With DFT (r2SCAN), we obtain for Al2Zr2Se3S3 [Pm] a bulk elastic modulus of 48 GPa.